Calculated properties

## La2ScZn(110) in No. 99, 10.0-Å-thick slab
DFT-r2SCAN results
E_vac − EF: 2.95 eV

## BaSr2In3, (101)-oriented slab, slab thickness ca. 8 Å, Miller indices {310} in the underlying cubic lattice, Tl substitution at the outermost In positions
TASK results
remark: doubtful
E_vac − EF: 2.38 eV

## zirconium ditelluride in No. 166, nanosheet, 1L
HSE06+D3(BJ) results
E_vac − EF: 4.88 eV

## Ba4SrAu in P21/m, (010) surface, 12.5 Å film
DFT-r2SCAN results
E_vac − EF: 2.25 eV

## Ru2CoAl3(101) in No. 123, 8.4-Å-thick slab
DFT-HSE06 results
remark: doubtful: the cells may be in different spin or electronic states, so their differences needn't come from the stated change
E_vac − EF: 3.74 eV

## Nb4W3Mo2 in P-3m1, (10-10) surface, 15.6 Å film
HSE12s results
E_vac − EF: 3.93 eV

## ZrTiSn in P4/nmm, (001) surface, 7.7 Å film
v2-sregTM results
E_vac − EF: 3.66 eV

## MgTaNi2(110) in No. 123, 6.5-Å-thick slab
r²SCAN+rVV10 results
E_vac − EF: 4.25 eV

## Rh4PdAl5(110) in No. 123, 6.3-Å-thick slab
rev-vdW-DF2 results
E_vac − EF: 4.95 eV

## Ir2Rh(110) in No. 139, 9.5-Å-thick slab
DFT-PBEsol results
E_vac − EF: 5.48 eV

## Nb2B3(001) in No. 63, 6.2-Å-thick slab
r²SCAN+SOC results
E_vac − EF: 4.31 eV

## Ti3MoSi4(110) in No. 36, 11.7-Å-thick slab
DFT-HSE06 results
E_vac − EF: 4.60 eV

## Pt7Cu5(010) in No. 12, 12.1-Å-thick slab
DFT-PBEsol results
E_vac − EF: 5.11 eV

## LaPdAuSn2 in P4/nmm, (100) surface, 9.2 Å film
DFT-HSE06 results
E_vac − EF: 4.15 eV

## ZrNi2In5(100) in No. 139, 6.5-Å-thick slab
DFT-PBEsol results
E_vac − EF: 4.30 eV

## TiCo2Si, (110)-oriented slab, thickness ≈ 8 Å, Fe substituted for the outermost Co
DFT-r2SCAN results
E_vac − EF: 4.40 eV

## SrRh2B2(010) in No. 70, 4.7-Å-thick slab
DFT-PBEsol results
E_vac − EF: 3.84 eV

## WMn2Si in Fm-3m, (110) surface, 4.1 Å film
DFT-PBEsol results
E_vac − EF: 4.79 eV

## BaGa(11-20) in No. 194, 14.0-Å-thick slab
DFT-r2SCAN results
E_vac − EF: 2.72 eV

## Pd6InBi2 in P-62m, (10-10) surface, 19.5 Å film
DFT-HSE06 results
E_vac − EF: 4.34 eV

## V8Au in I4/mmm, (110) surface, 12.5 Å film
r²SCAN+SOC results
E_vac − EF: 4.66 eV

## HfTaSe2Te2 in No. 12, nanosheet, 2 layers thick
optB88-vdW results
E_vac − EF: 4.56 eV

## PtAg, (10-11) film, about 9 Å thick ({20-21} on the underlying hexagonal axes), with Zn for the outermost Ag
DFT-HSE06 results
E_vac − EF: 4.74 eV

## CaAgGe2, (010)-oriented slab, slab thickness of about 8 Å, indexed in the ordered cell, Ag atoms nearest the surface replaced with Cd
DFT-PBEsol results
remark: doubtful: the k-mesh, or the interpolation on it, may be too coarse
E_vac − EF: 3.98 eV

## Y3CuZn2(101) in No. 123, 13.2-Å-thick slab
SG4 results
E_vac − EF: 3.41 eV

## V3Ag2(110) in No. 139, 6.4-Å-thick slab
DFT-r2SCAN results
E_vac − EF: 4.38 eV

## face-centered cubic platinum(311), 5.9-Å-thick slab
BEEF-vdW results
E_vac − EF: 6.12 eV
expt.: Pt (fcc, Fm-3m): work function = 5.65 eV (polycrystal)

## La2NTe(001) in No. 129, 9.3-Å-thick slab
DFT-r2SCAN results
E_vac − EF: 1.57 eV

## CaRuP, (100)-oriented slab, slab thickness of about 12 Å, indexed in the ordered cell, Ca atoms nearest the surface replaced with La
DFT-HSE06 results
E_vac − EF: 2.72 eV

## Rh5CuAl6(001) in No. 71, 6.4-Å-thick slab
DFT-HSE06 results
E_vac − EF: 4.81 eV

## Ti2In3(100) in No. 83, 10.1-Å-thick slab
DFT (LDA) results
E_vac − EF: 4.06 eV

## TaRh2Zn in I4/mmm, (100) surface, 10.2 Å film
DFT-r2SCAN results
E_vac − EF: 4.66 eV